## reaction Ru(Me-amd)2(CO)2* + H* → Ru(Me-amd)(CO)2* + HMe-amd* on Ru(10-11), HMe-amd: N,N'-dimethylacetamidine, Me-amd: N,N'-dimethylacetamidinate
rev-vdW-DF2 results
remark: the saddle is only one stage's, and another may be higher; DFT didn't follow the whole path
TS Ru···N distance (bond cleavage): 2.38 Å
N-H bond length in the transition state (forming bond): 1.35 Å
absolute value of the transition-state imaginary frequency, frozen slab: 1137 cm-1
net atomic Bader charges summed over the adsorbate in the transition state: -0.80 e
ZPVE correction to the forward barrier height: -0.01 eV